r2SCAN+D3(BJ) run on Bi4SrBaO8 [Cm, no. 8] finished: mixing energy relative to SrBi2O4 and BaBi2O4 in the C2/m structure = 3.879 meV/atom